DFT results

According to HSE06, the (1 0 0) surface of RuSbTa (F-43m) (top layer half a plane of Ru, then TaSb, from the bulk band edges) has an electron affinity of 3.28 eV.
At the HSE06 level, a gallium antisite on the copper site in CuGaLa2Se5 (Cmc21) (remark: further charges may be stable) shows a (+/2+) double donor level above the valence band of 1.04 eV, a (+/2+) double donor level below the conduction band of 0.37 eV, a (0/+) donor level above the valence band of 1.21 eV and a (0/+) donor level below the conduction band of 0.19 eV.
According to r²SCAN with HSE06 band edges, Si on Zn's site in Cu2ZnSiS4 (Pmn21) has a zero-phonon line (ZPL) for electron capture at q = +1 of 1.57 eV, a lattice relaxation energy for electron capture by the +1 charge state of 0.51 eV, an average vibrational quantum for electron capture by a centre of charge +1 of 35 meV, a lower-bound estimate of the Huang–Rhys parameter S for electron trapping in charge state +1 of 14.7, a classical energy barrier to non-radiative electron capture by the defect in charge state +1 of 0.55 eV and a PL band maximum ħω_max for radiative capture of a CBM electron in charge state +1 of 1.06 eV.
At the r²SCAN+rVV10 level, LiVP2Se6 (C2) shows an E_exfol of 16.9 meV Å⁻², an exfoliation energy E_exf of 58 meV atom⁻¹, an ionization potential of the 2D sheet of 5.70 eV, a single-layer electron affinity of 5.25 eV and a net moment μ_net of the free-standing layer of 2 μB per formula unit.